Crystal; Case; Method; Remark; Result
amorphous indium gallium zinc oxide with an atomic ratio of In:Ga:Zn = 10:1:1; In atom (bonded to 6 O at 2.08 to 2.34 Å), defect-free quenched configuration #6; LAK on r²SCAN geometries; "such values missed their lab check, which had only other elements; a learned potential made the glass"; ¹¹⁵In NQCC (C_Q) -218 MHz
amorphous indium gallium zinc oxide with an atomic ratio of In:Ga:Zn = 3:1:1; "In atom (bonded to 6 O; 3.42 Å from the defect) at an O vacancy (charge +2; the missing O was bonded to 1 In and 2 Ga; nearest metals Ga at 2.1 Å, Ga at 2.2 Å, In at 2.8 Å, In at 3.4 Å and In at 3.5 Å)"; r2SCAN; "such values missed their lab check, which had only other elements; a learned potential made the glass"; "¹¹⁵In NQCC (C_Q) -298 MHz; quadrupolar asymmetry parameter η_Q 0.31"
amorphous indium gallium zinc oxide with an atomic ratio of In:Ga:Zn = 4:1:1; "In atom (bonded to 6 O; 2.42 Å from the defect) at an O vacancy with one H 4.2 Å away (charge -1; as H on metal; the missing O was bonded to 1 In and 2 Ga; the metals nearest to the vacant site are Zn at 1.7 Å, In at 1.8 Å, In at 2.3 Å, In at 2.4 Å and Ga at 3.5 Å)"; HSE06 on r²SCAN geometries; "such values missed their lab check, which had only other elements; a learned potential made the glass; metals trap two of the electrons, and in HSE06 such forms are almost never as stable as charge +1"; ¹¹⁵In NQCC (C_Q) 129 MHz
amorphous In-Ga oxide (In:Ga = 3:1); "In atom (bonded to 5 O; to 6 O without the defect; 2.23 Å from the defect) at an O vacancy (charge 0; the missing O was bonded to 4 In; nearest metals In at 1.7 Å, In at 2.2 Å, In at 2.4 Å, In at 2.8 Å and In at 3.3 Å)"; HSE06 on r²SCAN geometries; "such values missed their lab check, which had only other elements; a learned potential made the glass; it may ionize in a larger cell"; ¹¹⁵In NQCC (C_Q) 189 MHz